Computed values

FeCo3 (P4/nmm) | DFT (r2SCAN) | Fe 3d orbital occupancy per atom 6.7 | normalized first moment of the occupied Fe 3d projected density of states about EF -3.32 eV | Co 3d orbital occupancy per atom 7.7 | normalized first moment of the occupied Co 3d projected density of states about EF -3.12 eV